DFT results

- Zn2CuGaSe4 [Pmm2]: LDA E − E(I-42m ordering) 40.36 meV/atom
- LuAgS2 [I41md], at 1.5 GPa: PBEsol calculated direct gap Eg,dir 1.944 eV
- AlCu11 [C2/m]: r2SCAN Debye temperature derived from elastic moduli 378.4 K
- KU2Te6 [Immm, no. 71]: r2SCAN atomic volume 35 Å^3/atom